First-principles data

Task: estimate the PBEsol result for hexagonal Al3Nb2Rh(10-10) (P63/mmc) (4.5 Å thick film).
Answer: workfunction 3.98 eV

Q: What does HSE06 give for the (100) surface of MnPt7Ge2 (I4/mmm) (3.9 Å film)?
A: The workfunction is 4.92 eV.

Task: estimate the HSE06 result for orthorhombic Ge3Pd2(001) (Pnma) (12.6 Å thick film).
Answer: workfunction 4.56 eV

Q: What does r²SCAN give for the (11-20) surface of YNi2Cu (R-3m) (4.0 Å film)?
A: The workfunction is 4.25 eV.